Computed values

We ran r2SCAN+rVV10 on a free-standing (010) film of 6 cation layers cut from polar orthorhombic (Pca21) HfO2 (polar axis c, with 2 HF taken up on each face per 26 Å² cell) (remark: not checked against measurements) and found that its surface stress σ_s parallel to the 5.04 Å side of the cell (+ tensile, − compressive) is -0.98 N/m, its surface stress σ_s perpendicular to the 5.04 Å cell vector (negative if compressive) is -0.49 N/m and its magnitude of the surface shear stress along the 5.04 Å cell edge is 0.00 N/m.

We ran PBEsol (partly with r2SCAN force constants) + T-matrix and Boltzmann transport on the Sn_As defect in Al1 As1 (N_defect = 1e20 cm^-3, charge state -1, free-carrier scattering omitted) (remark: the same calculation in r2SCAN missed its lab check on dopants that give free carriers) and found that its lattice thermal conductivity κ_L at 300 K in the mass-only approximation for defect scattering is 50.4 W m⁻¹ K⁻¹.